Q: What does scalar-relativistic ωB97M-V give for an isolated pair of neutral Li and F atoms (lowest electronic state found, head-on collision, by centre-of-mass energy) (remark: not checked against measurements)?
A: The turning-point distance for a collision energy of 1 eV is 1.024 angstrom, the turning-point distance for a collision energy of 3 eV is 0.981 angstrom, the turning-point distance for a collision energy of 10 eV is 0.879 angstrom, the turning-point distance for a collision energy of 30 eV is 0.717 angstrom, the turning-point distance for a collision energy of 100 eV is 0.4593 angstrom and the turning-point distance for a collision energy of 300 eV is 0.2937 angstrom.

Q: What does scalar-relativistic MP2 give for an isolated pair of neutral W and Pb atoms (lowest electronic state found, head-on collision, by centre-of-mass energy) (remark: not checked against measurements)?
A: The turning-point distance for a collision energy of 300 eV is 1.032 angstrom.

Q: What does scalar-relativistic CCSD(T) give for an isolated V⁰–Nb⁰ atom pair (energies in the center-of-mass system, collision at zero impact parameter, lowest state found) (remark: not checked against measurements; less sure, as one determinant describes the pair poorly)?
A: The turning-point distance for a collision energy of 300 eV is 0.799 angstrom.

Q: What does scalar-relativistic MP2 give for an isolated Se⁰–Zr⁰ atom pair (energies in the center-of-mass system, collision at zero impact parameter, lowest state found) (remark: not checked against measurements)?
A: The turning-point distance for a collision energy of 1 eV is 1.768 angstrom, the turning-point distance for a collision energy of 3 eV is 1.717 angstrom, the turning-point distance for a collision energy of 10 eV is 1.595 angstrom, the turning-point distance for a collision energy of 30 eV is 1.404 angstrom, the turning-point distance for a collision energy of 300 eV is 0.864 angstrom and the turning-point distance for a collision energy of 1000 eV is 0.622 angstrom.

Task: estimate the scalar-relativistic PBE0 result for an isolated Tc⁰–Au⁰ atom pair (energies in the center-of-mass system, collision at zero impact parameter, lowest state found) (remark: not checked against measurements).
Answer: turning-point distance for a collision energy of 1 eV 1.982 angstrom, turning-point distance for a collision energy of 3 eV 1.889 angstrom, turning-point distance for a collision energy of 10 eV 1.703 angstrom, turning-point distance for a collision energy of 30 eV 1.474 angstrom, turning-point distance for a collision energy of 100 eV 1.203 angstrom and turning-point distance for a collision energy of 300 eV 0.970 angstrom

Q: What does scalar-relativistic CCSD(T) give for an isolated Ar⁰–Rb⁰ atom pair (energies in the center-of-mass system, collision at zero impact parameter, lowest state found) (remark: not checked against measurements)?
A: The turning-point distance for a collision energy of 1000 eV is 0.541 angstrom.

Q: What does scalar-relativistic CCSD(T) give for an isolated Fe⁰–Pt⁰ atom pair (energies in the center-of-mass system, collision at zero impact parameter, lowest state found) (remark: not checked against measurements; lacks spin-orbit coupling, which matters here)?
A: The turning-point distance for a collision energy of 30 eV is 1.324 angstrom and the turning-point distance for a collision energy of 100 eV is 1.077 angstrom.

Task: estimate the scalar-relativistic r2SCAN result for an isolated Be⁰–Ir⁰ atom pair (energies in the center-of-mass system, collision at zero impact parameter, lowest state found) (remark: not checked against measurements).
Answer: turning-point distance for a collision energy of 300 eV 0.583 angstrom, turning-point distance for a collision energy of 1000 eV 0.3912 angstrom and turning-point distance for a collision energy of 3000 eV 0.2506 angstrom

Q: What does scalar-relativistic Hartree-Fock give for an isolated pair of neutral Ge and In atoms (lowest electronic state found, head-on collision, by centre-of-mass energy) (remark: not checked against measurements; the basis may hold a barely bound electron too tightly)?
A: The turning-point distance for a collision energy of 3000 eV is 0.4609 angstrom.

Q: What does scalar-relativistic Hartree-Fock give for an isolated Br⁰–Re⁰ atom pair (energies in the center-of-mass system, collision at zero impact parameter, lowest state found) (remark: not checked against measurements)?
A: The turning-point distance for a collision energy of 300 eV is 0.927 angstrom, the turning-point distance for a collision energy of 1000 eV is 0.683 angstrom and the turning-point distance for a collision energy of 3000 eV is 0.505 angstrom.

Q: What does scalar-relativistic Hartree-Fock give for an isolated Sc⁰–Zn⁰ atom pair (energies in the center-of-mass system, collision at zero impact parameter, lowest state found) (remark: not checked against measurements)?
A: The turning-point distance for a collision energy of 3 eV is 2.067 angstrom, the turning-point distance for a collision energy of 10 eV is 1.626 angstrom, the turning-point distance for a collision energy of 30 eV is 1.288 angstrom, the turning-point distance for a collision energy of 100 eV is 0.975 angstrom, the turning-point distance for a collision energy of 300 eV is 0.726 angstrom and the turning-point distance for a collision energy of 1000 eV is 0.519 angstrom.

Task: estimate the scalar-relativistic CCSD(T) result for an isolated Na⁰–Br⁰ atom pair (energies in the center-of-mass system, collision at zero impact parameter, lowest state found) (remark: not checked against measurements).
Answer: turning-point distance for a collision energy of 1 eV 1.754 angstrom, turning-point distance for a collision energy of 3 eV 1.668 angstrom, turning-point distance for a collision energy of 10 eV 1.476 angstrom, turning-point distance for a collision energy of 30 eV 1.201 angstrom, turning-point distance for a collision energy of 100 eV 0.902 angstrom and turning-point distance for a collision energy of 300 eV 0.682 angstrom

Q: What does scalar-relativistic LDA give for an isolated Pd⁰–Hf⁰ atom pair (energies in the center-of-mass system, collision at zero impact parameter, lowest state found) (remark: not checked against measurements)?
A: The turning-point distance for a collision energy of 300 eV is 0.940 angstrom, the turning-point distance for a collision energy of 1000 eV is 0.716 angstrom and the turning-point distance for a collision energy of 3000 eV is 0.529 angstrom.

Q: What does scalar-relativistic ωB97M-V give for an isolated Y⁰–Ta⁰ atom pair (energies in the center-of-mass system, collision at zero impact parameter, lowest state found) (remark: not checked against measurements)?
A: The turning-point distance for a collision energy of 300 eV is 0.937 angstrom, the turning-point distance for a collision energy of 1000 eV is 0.695 angstrom and the turning-point distance for a collision energy of 3000 eV is 0.514 angstrom.

Task: estimate the scalar-relativistic PBE0 result for an isolated Ne⁰–Se⁰ atom pair (energies in the center-of-mass system, collision at zero impact parameter, lowest state found) (remark: not checked against measurements).
Answer: turning-point distance for a collision energy of 1000 eV 0.4398 angstrom and turning-point distance for a collision energy of 3000 eV 0.2887 angstrom

Q: What does scalar-relativistic Hartree-Fock give for an isolated Ru⁰–Tl⁰ atom pair (energies in the center-of-mass system, collision at zero impact parameter, lowest state found) (remark: not checked against measurements)?
A: The turning-point distance for a collision energy of 300 eV is 0.994 angstrom, the turning-point distance for a collision energy of 1000 eV is 0.748 angstrom and the turning-point distance for a collision energy of 3000 eV is 0.548 angstrom.

Q: What does scalar-relativistic Hartree-Fock give for an isolated Se⁰–Tl⁰ atom pair (energies in the center-of-mass system, collision at zero impact parameter, lowest state found) (remark: not checked against measurements; lacks spin-orbit coupling, which matters here)?
A: The turning-point distance for a collision energy of 1 eV is 2.034 angstrom, the turning-point distance for a collision energy of 3 eV is 1.917 angstrom, the turning-point distance for a collision energy of 10 eV is 1.710 angstrom, the turning-point distance for a collision energy of 30 eV is 1.471 angstrom and the turning-point distance for a collision energy of 100 eV is 1.191 angstrom.

Q: What does scalar-relativistic r2SCAN give for an isolated Ne⁰–Sn⁰ atom pair (energies in the center-of-mass system, collision at zero impact parameter, lowest state found) (remark: not checked against measurements)?
A: The turning-point distance for a collision energy of 1000 eV is 0.4979 angstrom and the turning-point distance for a collision energy of 3000 eV is 0.3283 angstrom.

Task: estimate the scalar-relativistic CCSD(T) result for an isolated Ca⁰–In⁰ atom pair (energies in the center-of-mass system, collision at zero impact parameter, lowest state found) (remark: not checked against measurements).
Answer: turning-point distance for a collision energy of 1 eV 2.470 angstrom, turning-point distance for a collision energy of 3 eV 2.153 angstrom, turning-point distance for a collision energy of 10 eV 1.780 angstrom, turning-point distance for a collision energy of 30 eV 1.448 angstrom, turning-point distance for a collision energy of 100 eV 1.111 angstrom and turning-point distance for a collision energy of 300 eV 0.837 angstrom

Task: estimate the scalar-relativistic PBE0 result for an isolated Mg⁰–Br⁰ atom pair (energies in the center-of-mass system, collision at zero impact parameter, lowest state found) (remark: not checked against measurements).
Answer: turning-point distance for a collision energy of 1 eV 1.762 angstrom, turning-point distance for a collision energy of 3 eV 1.677 angstrom, turning-point distance for a collision energy of 10 eV 1.496 angstrom, turning-point distance for a collision energy of 30 eV 1.247 angstrom, turning-point distance for a collision energy of 100 eV 0.931 angstrom and turning-point distance for a collision energy of 1000 eV 0.4746 angstrom

Task: estimate the scalar-relativistic MP2 result for an isolated Na⁰–Ni⁰ atom pair (energies in the center-of-mass system, collision at zero impact parameter, lowest state found) (remark: not checked against measurements).
Answer: turning-point distance for a collision energy of 3000 eV 0.2776 angstrom

Task: estimate the scalar-relativistic LDA result for an isolated pair of neutral Sb and Xe atoms (lowest electronic state found, head-on collision, by centre-of-mass energy) (remark: not checked against measurements).
Answer: turning-point distance for a collision energy of 1 eV 2.606 angstrom, turning-point distance for a collision energy of 3 eV 2.265 angstrom, turning-point distance for a collision energy of 10 eV 1.943 angstrom, turning-point distance for a collision energy of 30 eV 1.639 angstrom, turning-point distance for a collision energy of 100 eV 1.298 angstrom and turning-point distance for a collision energy of 300 eV 1.016 angstrom

Q: What does scalar-relativistic r2SCAN give for an isolated pair of neutral Ba and Pt atoms (lowest electronic state found, head-on collision, by centre-of-mass energy) (remark: not checked against measurements)?
A: The turning-point distance for a collision energy of 300 eV is 1.025 angstrom, the turning-point distance for a collision energy of 1000 eV is 0.774 angstrom and the turning-point distance for a collision energy of 3000 eV is 0.571 angstrom.

Task: estimate the scalar-relativistic Hartree-Fock result for an isolated pair of neutral Br and Pb atoms (lowest electronic state found, head-on collision, by centre-of-mass energy) (remark: not checked against measurements; lacks spin-orbit coupling, which matters here).
Answer: turning-point distance for a collision energy of 1 eV 2.069 angstrom, turning-point distance for a collision energy of 3 eV 1.968 angstrom, turning-point distance for a collision energy of 10 eV 1.771 angstrom, turning-point distance for a collision energy of 30 eV 1.524 angstrom and turning-point distance for a collision energy of 100 eV 1.223 angstrom

Q: What does scalar-relativistic CCSD(T) give for an isolated He⁰–F⁰ atom pair (energies in the center-of-mass system, collision at zero impact parameter, lowest state found) (remark: not checked against measurements)?
A: The turning-point distance for a collision energy of 1000 eV is 0.1308 angstrom and the turning-point distance for a collision energy of 3000 eV is 0.0605 angstrom.

Task: estimate the scalar-relativistic PBE0 result for an isolated Cr⁰–As⁰ atom pair (energies in the center-of-mass system, collision at zero impact parameter, lowest state found) (remark: not checked against measurements).
Answer: turning-point distance for a collision energy of 1 eV 1.790 angstrom, turning-point distance for a collision energy of 3 eV 1.688 angstrom, turning-point distance for a collision energy of 10 eV 1.503 angstrom, turning-point distance for a collision energy of 30 eV 1.277 angstrom, turning-point distance for a collision energy of 100 eV 1.013 angstrom and turning-point distance for a collision energy of 300 eV 0.776 angstrom

Q: What does scalar-relativistic PBE0 give for an isolated pair of neutral B and Y atoms (lowest electronic state found, head-on collision, by centre-of-mass energy) (remark: not checked against measurements)?
A: The turning-point distance for a collision energy of 1000 eV is 0.374 angstrom and the turning-point distance for a collision energy of 3000 eV is 0.2273 angstrom.

Q: What does scalar-relativistic r2SCAN give for an isolated W⁰–Hg⁰ atom pair (energies in the center-of-mass system, collision at zero impact parameter, lowest state found) (remark: not checked against measurements)?
A: The turning-point distance for a collision energy of 300 eV is 1.019 angstrom, the turning-point distance for a collision energy of 1000 eV is 0.778 angstrom and the turning-point distance for a collision energy of 3000 eV is 0.588 angstrom.

Q: What does scalar-relativistic LDA give for an isolated Ne⁰–Ir⁰ atom pair (energies in the center-of-mass system, collision at zero impact parameter, lowest state found) (remark: not checked against measurements; lacks spin-orbit coupling, which matters here)?
A: The turning-point distance for a collision energy of 1 eV is 1.919 angstrom, the turning-point distance for a collision energy of 3 eV is 1.656 angstrom, the turning-point distance for a collision energy of 10 eV is 1.424 angstrom, the turning-point distance for a collision energy of 30 eV is 1.204 angstrom and the turning-point distance for a collision energy of 100 eV is 0.955 angstrom.

Q: What does scalar-relativistic r2SCAN give for an isolated pair of neutral V and Ni atoms (lowest electronic state found, head-on collision, by centre-of-mass energy) (remark: not checked against measurements)?
A: The turning-point distance for a collision energy of 1000 eV is 0.514 angstrom and the turning-point distance for a collision energy of 3000 eV is 0.3543 angstrom.

Task: estimate the scalar-relativistic r2SCAN result for an isolated Ga⁰–Rb⁰ atom pair (energies in the center-of-mass system, collision at zero impact parameter, lowest state found) (remark: not checked against measurements).
Answer: turning-point distance for a collision energy of 1000 eV 0.607 angstrom and turning-point distance for a collision energy of 3000 eV 0.4224 angstrom

Task: estimate the scalar-relativistic r2SCAN result for an isolated Cl⁰–Mn⁰ atom pair (energies in the center-of-mass system, collision at zero impact parameter, lowest state found) (remark: not checked against measurements).
Answer: turning-point distance for a collision energy of 1000 eV 0.4727 angstrom and turning-point distance for a collision energy of 3000 eV 0.3149 angstrom